{"formula": "Mn3Ni3Sn2", "sg": "Pm", "case": "+1.2% uniaxial strain along [100]", "xc": "DFT (PBE)", "density of states N(E) averaged over approximately E_F ± 0.2 eV [states/eV per atom]": 0.728, "DOS spin polarization near E_F [%]": -3.31, "highest spin magnetic moment among all atomic sites [μB]": 3.331, "elastic strain energy [meV atom⁻¹]": 0.765, "stress along the uniaxial loading direction (positive for tension) [GPa]": 1.470}
{"formula": "AlB3As4", "sg": "Imm2", "xc": "PBE+D3(BJ)", "calculated density [g/cm3]": 3.916, "average nearest-neighbor distance [angstrom]": 2.011, "a-axis length [angstrom]": 3.515, "cell length b [angstrom]": 13.83, "lattice parameter c [angstrom]": 6.264, "average As-site bond length (first coordination sphere) [angstrom]": 2.013}
{"formula": "AlCl2CrO2", "sg": "Pmm2", "case": "+3% [010] uniaxial strain, lateral dimensions fixed", "xc": "LDA+U", "remark": "doubtful", "directional harmonic mean hole mass ⟨1/m_h*⟩⁻¹ [m0]": 1.302}
{"formula": "In3P2As", "sg": "Imm2", "xc": "GFN1-xTB (tight binding)", "bulk modulus K [GPa]": 62}